Simulation summary

Calculations on a free-standing 3.05 nm thick (10-10) film of TaN (P-6m2) (24 atomic layers, unlike faces with the top one Ta-terminated, 300 K, current along [0001], by projection on atomic spheres) with r²SCAN yield a layer-resolved ballistic conductance fraction (layer 13 from the top, Ta plane) of 1.4 %, a layer-resolved ballistic conductance fraction (layer 14 from the top, N plane) of 0.2 %, a layer-resolved ballistic conductance fraction (layer 15 from the top, Ta plane) of 1.3 %, a layer-resolved ballistic conductance fraction (layer 16 from the top, N plane) of 0.2 %, a layer-resolved ballistic conductance fraction (layer 17 from the top, Ta plane) of 2.1 % and a layer-resolved ballistic conductance fraction (layer 18 from the top, N plane) of 0.3 %.
With r²SCAN, we obtain for a self-supporting film (orientation (110), thickness 3.95 nm) of OsSi (Pm-3m) (19 atomic layers, 300 K, current along [001], by projection on atomic spheres) a ballistic conductance projected onto layer 7 from the top (Os + Si), normalized to the total of 4.1 %, a ballistic conductance projected onto layer 8 from the top (Os + Si), normalized to the total of 4.1 %, a ballistic conductance projected onto layer 9 from the top (Os + Si), normalized to the total of 4.1 % and a ballistic conductance projected onto layer 10 from the top (Os + Si), normalized to the total of 4.1 %.
Calculations on a self-supporting film (orientation (100), thickness 3.15 nm) of AlOs (Pm-3m) (21 atomic layers, both faces Al-terminated, 300 K, current along [010], by projection on atomic spheres) with r²SCAN yield a layer-resolved ballistic conductance fraction (layer 7 from the top, Al plane) of 0.3 %, a layer-resolved ballistic conductance fraction (layer 8 from the top, Os plane) of 10.5 %, a layer-resolved ballistic conductance fraction (layer 9 from the top, Al plane) of 0.3 %, a layer-resolved ballistic conductance fraction (layer 10 from the top, Os plane) of 10.7 % and a layer-resolved ballistic conductance fraction (layer 11 from the top, Al plane) of 0.3 %.
With r²SCAN, we obtain for a self-supporting film (orientation (100), thickness 0.51 nm) of AlSc (Pm-3m) (3 atomic layers, both faces Al-terminated, 300 K, current along [010], by projection on atomic spheres) (remark: another spin state competes) a layer-resolved ballistic conductance fraction (layer 1 from the top, Al plane) of 15.0 % and a layer-resolved ballistic conductance fraction (layer 2 from the top, Sc plane) of 70.1 %.
With r²SCAN, we obtain for a self-supporting film (orientation (10-10), thickness 2.84 nm) of Al3Ni2 (P-3m1) (25 atomic layers, both faces Al-terminated, 300 K, current along [1-210], by projection on atomic spheres) a layer-resolved ballistic conductance fraction (layer 13 from the top, Al plane) of 0.6 %.
Calculations on a free-standing 1.74 nm diameter [110] nanowire of CoAl (Pm-3m) (84 atoms per repeat, as Al42Co42, 300 K, current along the wire, by projection on atomic spheres) with PBEsol yield a G_undercoordinated/G_total (ballistic) of 71.0 %.
Calculations on a self-supporting film (orientation (101), thickness 1.12 nm) of Al2Cu (I4/mcm) (18 atomic layers, both faces Al-terminated and cut 0.34 Å above the next Cu layer, with 4.3 F atoms/nm² adsorbed in an ordered layer on the top face, 300 K, current along [1-1-1], by projection on atomic spheres) with r²SCAN yield a layer-resolved ballistic conductance fraction (layer 18 from the top, Al plane) of 3.5 %.
With r²SCAN, we obtain for a free-standing [010] NW (diameter 0.79 nm) of Ru2Si (Pnma) (15 atoms per repeat, as Ru10Si5, 300 K, current along the wire, by projection on atomic spheres) (remark: magnetic here, unlike the bulk, perhaps spuriously; functionals differ widely on its moments) a G_undercoordinated/G_total (ballistic) of 95.0 %.
With r²SCAN, we obtain for a self-supporting film (orientation (110), thickness 5.05 nm) of AlRh (Pm-3m) (24 atomic layers, 300 K, current along [001], by projection on atomic spheres) a ballistic conductance projected onto layer 7 from the top (Al + Rh), normalized to the total of 3.8 %, a ballistic conductance projected onto layer 8 from the top (Al + Rh), normalized to the total of 4.0 %, a ballistic conductance projected onto layer 9 from the top (Al + Rh), normalized to the total of 3.8 %, a ballistic conductance projected onto layer 10 from the top (Al + Rh), normalized to the total of 3.9 %, a ballistic conductance projected onto layer 11 from the top (Al + Rh), normalized to the total of 3.9 % and a ballistic conductance projected onto layer 12 from the top (Al + Rh), normalized to the total of 3.9 %.
With r²SCAN, we obtain for a free-standing 2.91 nm thick (10-10) film of Cu2Al3 (P-3m1) (25 atomic layers, both faces Al-terminated, 300 K, current along [1-210], by projection on atomic spheres) a layer-resolved ballistic conductance fraction (layer 13 from the top, Al plane) of 1.1 %.